[r2SCAN with a full core hole] a-InGaZnO4 (cooling rate 270 K/ps), O atom (neighbours Ga at 1.86 Å (which has 5 O), Zn at 1.94 Å (4 O), In at 2.13 Å (5 O); 2.62 Å from the defect) at an O vacancy (charge 0; the missing O was bonded to 2 Ga and 1 Zn; nearest metals Zn at 1.6 Å, Ga at 1.8 Å, Ga at 1.8 Å, Zn at 3.2 Å and In at 3.4 Å) (remark: such values missed their lab check; a learned potential made the glass): O K-edge absorption onset shift relative to the same atom without the defect = -0.43 eV, O K-edge NEXAFS centroid shift referenced to the same atom without the defect = -0.21 eV
[HSE06 on r2SCAN+rVV10 geometries] a free-standing (010) film of 6 cation layers cut from polar orthorhombic (Pca21) HfO2, polar axis c, with 2 × (O replaced by NH) on each face per 26 Å² cell (remark: not checked against measurements; sensitive to the arrangement of H; the k-mesh can miss a band edge): bulk-referenced electron affinity (average of the two surfaces) = 0.45 eV